Calculated properties

| compound | system | theory | remark | computed mean energy of the majority-spin Ti d level in the gap (above the valence band edge) [eV] | computed bottom of the majority-spin Ti d level in the gap (above the valence band edge) [eV] | computed top of the majority-spin Ti d level in the gap (above the valence band edge) [eV] | filling of the majority-spin Ti d level in the gap [%] | share on Ti of the majority-spin Ti d level in the gap [%] |
|---|---|---|---|---|---|---|---|---|
| α-Ga2O3 (R-3c) with Ti at 3.12% of the Ga positions and a dopant density of 1.3 × 10²¹ /cm³ | dopants neutral and periodically arranged, cell fixed at undoped r2SCAN, Wyckoff site symmetry 1, no SOC | TASK on r²SCAN geometries | not checked against measurements; another form is close in energy, and other methods may prefer it | 4.34 | 4.33 | 4.34 | 100 | 88 |